formula  symmetry  theory  result
Al1 Lu1 O6 Sc2  R-3  mTASK  calculated direct band gap 6.259 eV
Mn2Al2SiGe  Imma  DFT (LDA)  mean density of states in a window of roughly ±0.4 eV centred on EF 0.624 states/eV per atom; spin polarization around the Fermi energy -38.21 %; highest spin magnetic moment among all atomic sites 1.794 μ_B